DFT results

[r²SCAN] Ba2TlIO6 (Fm-3m, No. 225): volume = 17.0 Å³ per atom
[PBE] SnCaGeF6 (Cc, No. 9): density = 2.33 g/cm³, energy above competing phases = 21 meV/atom, cohesive energy = 4.50 eV/atom